DFT results

At the GGA-PBE level, ordered Ge1.5Si1.5N4 [C2, #5] (uniaxial [100] strain of -0.5%) shows a longest Ge bond length in the first coordination shell of 1.881 angstrom and a mean transverse normal strain of 0.123 %.
According to GGA-PBEsol, AuCu3Ge4 [P2/m] (-1.5% uniaxial strain along [100]) has a longest Ge bond length in the first coordination shell of 2.654 angstrom and a mean transverse normal strain of 0.438 %.
At the GGA-PBEsol level, C2GeRe4SiY2 [Amm2, #38] (+1.6% biaxial strain parallel to (001)) shows a longest Ge bond length in the first coordination shell of 2.547 angstrom and a lattice strain Δd/d0 of the (001) planes of -1.339 %.
At the GGA-PBEsol level, GeMgO2 [Amm2, #38] (P = 15 GPa) shows a longest Ge bond length in the first coordination shell of 2.111 angstrom and a change in cell volume of -11.71 %.
According to r2SCAN meta-GGA, ordered Sn0.6Ge0.4 [P4/mbm, #127] (+1% strain along the [110] axis, no transverse cell relaxation) (remark: doubtful) has a longest Ge bond length in the first coordination shell of 3.311 angstrom.
At the GGA-PBEsol level, Al2Ga2GeO8 [C2/m, #12] (P = 3 GPa) shows a longest Ge bond length in the first coordination shell of 1.941 angstrom and a change in cell volume of -1.840 %.
According to r2SCAN meta-GGA, Ge2ZrTiO8 [P2] (+1.5% biaxial strain in the (001) plane) has a longest Ge bond length in the first coordination shell of 1.983 angstrom and a lattice strain Δd/d0 of the (001) planes of -1.801 %.
At the GGA-PBEsol level, GeOV2 [Cmmm, #65] (P = 12 GPa) shows a longest Ge bond length in the first coordination shell of 2.567 angstrom and a change in cell volume of -7.050 %.
At the GGA-PBE level, ZrGe3O8 [C222] (+0.5% biaxial strain in the (001) plane) shows a longest Ge bond length in the first coordination shell of 2.014 angstrom and a lattice strain Δd/d0 of the (001) planes of -0.511 %.
At the GGA-PBE level, ordered Zr0.5Ti0.5Ge [Amm2, #38] (uniaxial [100] strain of +0.75%) shows a longest Ge bond length in the first coordination shell of 3.255 angstrom and a mean transverse normal strain of -0.323 %.
At the DFT-LDA level, Fe3Ge8Mn [C222, #21] (uniaxial [010] strain of +2%) shows a longest Ge bond length in the first coordination shell of 3.127 angstrom and a mean transverse normal strain of -0.418 %.
According to GGA-PBEsol, Ge2N4Si [Cc, #9] (-1.2% biaxial strain parallel to (001)) has a longest Ge bond length in the first coordination shell of 1.867 angstrom and a lattice strain Δd/d0 of the (001) planes of 0.738 %.
At the GGA-PBEsol level, SnAsGe2 [Pmm2] (at 4 GPa) shows a longest Ge bond length in the first coordination shell of 2.838 angstrom and a change in cell volume of -4.715 %.
According to GGA-PBEsol, GeSi3 [C2] (-4.5% biaxial strain in the (001) plane) has a longest Ge bond length in the first coordination shell of 2.430 angstrom and a lattice strain Δd/d0 of the (001) planes of 3.229 %.
According to GGA-PBEsol, Ge2Si [Imm2, #44] has a longest Ge bond length in the first coordination shell of 2.454 angstrom.
According to GGA-PBEsol, Fe3Ge6HfMn3 [P2, #3] (uniaxial [100] strain of +2%) has a longest Ge bond length in the first coordination shell of 2.712 angstrom and a mean transverse normal strain of -0.435 %.